Computed values

As dangling bond (backed by two Ga and one Al) with added SH near the interface of Al2O3 on As-terminated GaAs(001), in the GaAs layer, 1.0 Å from its lower arsenic-terminated (001) boundary with Al2O3 (interface 2) by r2SCAN meta-GGA (remark: one site in one model; the passivant also bonds to other atoms; this method missed its lab check) → S–H bond length in charge state 0 1.359 Å, harmonic S-H stretch wavenumber, charge state 0 2424 cm^-1, anharmonic S-H stretch wavenumber, charge state 0 2251 cm^-1, harmonic S-D stretching-mode wavenumber in the 0 charge state 1740 cm^-1, anharmonic S-D stretch wavenumber at charge state 0 1652 cm^-1